DFT results

| formula | symmetry | method | remark | magnetic moment [μB per atom] |
|---|---|---|---|---|
| Mg2InSbO6 | R3 | DFT (r2SCAN) | - | 0.00 |
| La3Ti2N6 | I4/mmm, no. 139 | DFT (r2SCAN) | - | 0.00 |
| InSnBi | I4_1md, no. 109 | r2SCAN+rVV10 | - | 0.00 |
| DyCuGa3 | I-4m2, no. 119 | DFT (r2SCAN) | 4f moments left out | 0.00 |
| KVO2(SO4)·H2O | P21/c | hybrid DFT (HSE06) | - | 0.00 |
| Sr2CrO3Cl | P4/nmm, no. 129 | r2SCAN+U | - | 0.00 |
| Ca3NbO6 | Cmc2_1, no. 36 | DFT (r2SCAN) | - | 0.00 |
| Ba3LaO4 | R-3m | r2SCAN+rVV10 | - | 0.00 |
| La4N3H | R-3m, no. 166 | DFT (r2SCAN) | the magnetic order is undecided | 0.00 |
| Tb6CoTe2 | Pmc21 | r2SCAN+rVV10 | 4f moments left out | 0.00 |
| CuPt-ordered GaAs0.5P0.5 | R3m, no. 160 | r2SCAN+rVV10 | - | 0.00 |
| NaPd6PuO8 | Pm-3 | DFT (r2SCAN) | - | 0.27 |
| Fe8Al2Si | R-3m, no. 166 | DFT (r2SCAN) | - | 1.70 |
| ScInN2 | Pmc21 | hybrid DFT (HSE06) | - | 0.00 |
| Al2GeS | I-42d | hybrid DFT (HSE06) | - | 0.00 |
| In3Sn | C2/m, no. 12 | DFT (r2SCAN) | - | 0.00 |